{"compound": "WTe2", "space_group": "P-6m2", "system": "sheet, 2 layers", "method": "r²SCAN+rVV10", "average nearest-neighbor distance [Å]": 2.722, "z_max − z_min of the atomic positions [Å]": 10.71, "mean layer spacing [Å]": 7.112}
{"compound": "rhombohedral MnS2 (manganese disulfide)", "space_group": "R-3m, no. 166", "system": "free-standing 2D crystal, thickness of 3 layers", "method": "rev-vdW-DF2", "average nearest-neighbor distance [Å]": 2.318, "z_max − z_min of the atomic positions [Å]": 14.03, "mean layer spacing [Å]": 5.669}